Calculated properties

ScNbRu2 in P4/mmm was studied in r2SCAN meta-GGA, where its ε′(633 nm) equals 18 and its imaginary part of the dielectric function at 633 nm equals 31. CaTi2SnO6 in Amm2 was studied in HSE06 hybrid DFT, where its theoretical minimum direct band gap equals 2.87 eV, its theoretical band gap in the presence of spin-orbit coupling equals 2.87 eV and its theoretical minimum direct band gap with spin-orbit coupling equals 2.87 eV. Within r2SCAN+U, clinopyroxene LiGe₂VO₆ is found to have a theoretical band-gap energy of 1.74 eV. Within r2SCAN with spin–orbit coupling, La₂OS₂ in Pnma, #62 is found to have a r2SCAN band gap with spin-orbit coupling of 2.53 eV. Pa₂MgK₂Se₆ in C2/m, #12 was studied in HSE06 hybrid DFT, where its theoretical minimum direct band gap equals 2.20 eV. Sn₂In₃Ag₄ in C2/m, #12 was studied in r2SCAN meta-GGA, where its lightness (L*) equals 89, its a* value equals 1, its yellowness (b*) equals 0.00 and its colour coordinate C* (CIELAB) equals 1. Within HSE06 hybrid DFT, Tc₂NiBa₄O₁₂ in R3̄m, #166 is found to have a theoretical band-gap energy of 2.34 eV. Within r2SCAN meta-GGA, Zn₄HfMg₃ in I4/mmm, #139 is found to have an unsigned quadrupole coupling constant (QCC) of Zn of 8.19 MHz and a frequency of the uppermost Zn NQR line of 2.25 MHz. Ga₂Se₃ in C2/m, #12 was studied in r2SCAN+rVV10, where its electron effective mass equals 0.32 m_e. Within HSE06 hybrid DFT, K₂VF₅·H₂O in C2/c, #15 is found to have a theoretical band-gap energy of 3.58 eV. CaRhF6 in C2/m was studied in r2SCAN shifted to the HSE06 gap, where its theoretical absorption threshold measured from the band-gap energy equals 0.03 eV, its threshold energy for direct absorption of 10 per micrometer equals 3.56 eV, its α_direct at λ = 589 nm equals 0.00 per μm and its ideal solar conversion efficiency of a 0.5 micron thick PV cell without phonon-assisted absorption equals 7.4 %. Mn₂P₃ in C2/m, #12 was studied in r2SCAN meta-GGA, where its mean atomic volume equals 13.6 Å^3/atom. Within r2SCAN meta-GGA, Rh₄La₂AsP₃ in P4̄m2, #115 is found to have a bulk resistivity times mean free path along the axis where the product is largest of 50.6 ×10⁻¹⁶ Ω m². Within r2SCAN meta-GGA, InAuPdHf in F4̄3m, #216 is found to have an imaginary part of the interband dielectric function at 3 eV of 10 and an imaginary part of the interband dielectric function at 5 eV of 11. Within r2SCAN meta-GGA, PmPuO4 in R-3m is found to have a density-of-states mass of conduction electrons of 15 m_e, an effective density of states at the conduction band edge at 300 K of 1.5e+21 cm^-3, an energy separation to the next conduction band of the same spin of 0.01 eV, an energy of the opposite-spin conduction band minimum above the CBM of 0.99 eV, a hole effective mass mp* of 2.8 m_e and a valence-band density-of-states effective mass of 4.4 m_e. Within r2SCAN meta-GGA, CaCuGa in Imm2 is found to have a C44 of 32.4 GPa, a C55 of 38.5 GPa and a C66 of 24.7 GPa.